Simulation summary

crystal, space group, method, result
VFeMg14O16, Pmmm, r²SCAN+U, electron density of states mass 5.1 m_e; effective density of conduction states at 300 K 2.8e+20 per cm³; distance to the next conduction band of its spin 0.01 eV; hole density of states mass 28 m_e; effective density of valence states at 300 K 3.6e+21 per cm³; distance to the next valence band of its spin 0.00 eV
C4H8ClN3O, P21/c, r²SCAN+rVV10, electron density of states mass 5.1 m_e; effective density of conduction states at 300 K 2.9e+20 per cm³; distance to the next conduction band 0.00 eV; hole mass 8.2 m_e; hole density of states mass 7.7 m_e; effective density of valence states at 300 K 5.3e+20 per cm³
NpGaSrO6, P-31c, r2SCAN meta-GGA, electron density of states mass 21 m_e; effective density of conduction states at 300 K 2.4e+21 per cm³; distance to the next conduction band 0.00 eV; hole mass 6.9 m_e; hole density of states mass 6.8 m_e; effective density of valence states at 300 K 4.4e+20 per cm³
SrLiN, P42/mmc, r2SCAN meta-GGA, electron density of states mass 0.28 m_e; effective density of conduction states at 300 K 3.7e+18 per cm³; distance to the next conduction band 1.54 eV; hole mass 1.6 m_e; hole density of states mass 1.9 m_e; effective density of valence states at 300 K 6.4e+19 per cm³
Rb3K3Bi2, P3m1, r²SCAN+rVV10, electron density of states mass 0.10 m_e; effective density of conduction states at 300 K 8.4e+17 per cm³; distance to the next conduction band 1.90 eV; hole mass 3.4 m_e; hole density of states mass 8.8 m_e; effective density of valence states at 300 K 6.6e+20 per cm³
Cr2NiS4, C2/m, r2SCAN meta-GGA, electron density of states mass 1.8 m_e; effective density of conduction states at 300 K 6.1e+19 per cm³; distance to the next conduction band of its spin 0.27 eV; hole mass 1.3 m_e; hole density of states mass 1.9 m_e; effective density of valence states at 300 K 6.7e+19 per cm³
AcMnO4, I41/amd, r²SCAN+U, electron density of states mass 7.8 m_e; effective density of conduction states at 300 K 5.4e+20 per cm³; distance to the next conduction band of its spin 0.38 eV; hole mass 2.0 m_e; hole density of states mass 5.8 m_e; effective density of valence states at 300 K 3.5e+20 per cm³
LiNd6O13B3F2, C2/c, r2SCAN meta-GGA, electron density of states mass 2.3 m_e; effective density of conduction states at 300 K 8.6e+19 per cm³; distance to the next conduction band 0.00 eV; hole mass 14 m_e; hole density of states mass 14 m_e; effective density of valence states at 300 K 1.3e+21 per cm³
Zr2N2Se, Immm, r2SCAN meta-GGA, electron density of states mass 1.3 m_e; effective density of conduction states at 300 K 3.8e+19 per cm³; distance to the next conduction band 0.93 eV; hole mass 0.72 m_e; hole density of states mass 1.1 m_e; effective density of valence states at 300 K 2.9e+19 per cm³
Sr3SeS2, P-3m1, r²SCAN+rVV10, electron density of states mass 1.0 m_e; effective density of conduction states at 300 K 2.5e+19 per cm³; distance to the next conduction band 1.65 eV; hole mass 0.97 m_e; hole density of states mass 1.5 m_e; effective density of valence states at 300 K 4.8e+19 per cm³
SrBaNF, R3m, r2SCAN meta-GGA, electron density of states mass 0.64 m_e; effective density of conduction states at 300 K 1.3e+19 per cm³; distance to the next conduction band 1.22 eV; hole mass 12 m_e; hole density of states mass 34 m_e; effective density of valence states at 300 K 5e+21 per cm³
C9H14ClNO4S2, P-1, r²SCAN+rVV10, electron density of states mass 4.9 m_e; effective density of conduction states at 300 K 2.7e+20 per cm³; distance to the next conduction band 0.06 eV; hole mass 9.6 m_e; hole density of states mass 6.0 m_e; effective density of valence states at 300 K 3.7e+20 per cm³
TlNpVO6, C2, r2SCAN meta-GGA, electron density of states mass 5.2 m_e; effective density of conduction states at 300 K 3e+20 per cm³; distance to the next conduction band of its spin 0.22 eV; distance to the conduction bottom of the other spin 0.42 eV; hole density of states mass 26 m_e; effective density of valence states at 300 K 3.3e+21 per cm³
C6H6AgBF4N4, Pc, r²SCAN+rVV10, electron density of states mass 7.0 m_e; effective density of conduction states at 300 K 4.6e+20 per cm³; distance to the next conduction band 0.00 eV; hole mass 2.3 m_e; hole density of states mass 3.4 m_e; effective density of valence states at 300 K 1.6e+20 per cm³
C12H12F4O8Zn, P-1, r²SCAN+rVV10, electron density of states mass 4.5 m_e; effective density of conduction states at 300 K 2.4e+20 per cm³; distance to the next conduction band 1.62 eV; hole mass 32 m_e; hole density of states mass 15 m_e; effective density of valence states at 300 K 1.4e+21 per cm³
SnKCsO3, C2/c, r2SCAN meta-GGA, electron density of states mass 0.44 m_e; effective density of conduction states at 300 K 7.4e+18 per cm³; distance to the next conduction band 2.39 eV; hole mass 2.8 m_e; hole density of states mass 9.4 m_e; effective density of valence states at 300 K 7.2e+20 per cm³
Ca3As2F, C2/c, r2SCAN meta-GGA, electron density of states mass 3.3 m_e; effective density of conduction states at 300 K 1.5e+20 per cm³; distance to the next conduction band 0.30 eV; hole mass 1.1 m_e; hole density of states mass 1.5 m_e; effective density of valence states at 300 K 4.7e+19 per cm³
PtSrPoO6, P312, r2SCAN meta-GGA, electron density of states mass 1.2 m_e; effective density of conduction states at 300 K 3.1e+19 per cm³; distance to the next conduction band 1.99 eV; hole mass 2.8 m_e; hole density of states mass 6.5 m_e; effective density of valence states at 300 K 4.1e+20 per cm³
RuAsTe, P21/c, r2SCAN meta-GGA, electron density of states mass 1.8 m_e; effective density of conduction states at 300 K 6.2e+19 per cm³; distance to the next conduction band 0.00 eV; hole mass 0.85 m_e; hole density of states mass 0.99 m_e; effective density of valence states at 300 K 2.5e+19 per cm³
thallium cadmium chloride, Pnma, r²SCAN+rVV10, electron density of states mass 1.7 m_e; effective density of conduction states at 300 K 5.4e+19 per cm³; distance to the next conduction band 0.00 eV; hole mass 1.4 m_e; hole density of states mass 2.7 m_e; effective density of valence states at 300 K 1.1e+20 per cm³
NaNd(SO4)2·H2O, P3121, r2SCAN meta-GGA, electron density of states mass 0.58 m_e; effective density of conduction states at 300 K 1.1e+19 per cm³; distance to the next conduction band 0.29 eV; hole mass 11 m_e; hole density of states mass 15 m_e; effective density of valence states at 300 K 1.5e+21 per cm³
DyCsGeI6, P312, r²SCAN+rVV10, electron density of states mass 4.6 m_e; effective density of conduction states at 300 K 2.5e+20 per cm³; distance to the next conduction band 0.09 eV; hole mass 12 m_e; hole density of states mass 17 m_e; effective density of valence states at 300 K 1.7e+21 per cm³
C6H8FeN8O2S2, C2/c, r²SCAN+rVV10, electron density of states mass 9.4 m_e; effective density of conduction states at 300 K 7.2e+20 per cm³; distance to the next conduction band of its spin 0.00 eV; distance to the conduction bottom of the other spin 0.53 eV; hole mass 40 m_e; hole density of states mass 13 m_e
KCmW2O8, C2/c, r2SCAN meta-GGA, electron density of states mass 6.2 m_e; effective density of conduction states at 300 K 3.9e+20 per cm³; distance to the next conduction band of its spin 0.09 eV; hole mass 20 m_e; hole density of states mass 21 m_e; effective density of valence states at 300 K 2.4e+21 per cm³